Simulation summary

1. BaYTeSeH (#47): SG4 BaYSe2H–BaYTe2H mixing energy (P4/mmm endmembers as reference) 24.05 meV per atom